Simulation summary

| crystal | symmetry | method | hyperbolic bandwidth [eV] | average interband ε₂ between 800 and 2500 nm |
|---|---|---|---|---|
| Ni2RhTe4 | Imma, No. 74 | DFT (r2SCAN) | 0.00 | 35 |
| Sc3Ir4Al | Pmmm, No. 47 | DFT (r2SCAN) | 0.03 | 57 |
| MgAg3Zn8 | P3m1, No. 156 | DFT (r2SCAN) | 0.00 | 44 |
| Ta3Nb3Ru2 | Immm, No. 71 | DFT (r2SCAN) | 0.00 | 53 |